Calculated properties

tetragonal Ga2MgN4Sn in I-42m / evGW0 / theoretical band gap: 2.74 eV